DFT results

second reaction intermediate (IM2) in the aqueous-phase Al–P scission of the AlP model cluster AlCl2(H2O)-PH2 by H3PO4, 3 further explicit waters, etchant at 1 mol/L, a path on which the metal first binds the new group; at this point: with the bond whole and a new group other than water on the metal by ωB97M-V/SMD//B3LYP-D4 → WBI(Al–P_leaving) 0.50, q_IAO(central Al) 1.07 e, IAO charge on the leaving P 0.24 e